| compound | space group | theory | remark | Hf₂TaNbGe₂–Hf₂TaNbSi₂ mixing energy (Immm endmembers as reference) [meV atom⁻¹] |
|---|---|---|---|---|
| Hf₂TaNbSiGe | C2/c, No. 15 | OFR2 | doubtful: it includes the strain energy of another functional's geometry | 0.187 |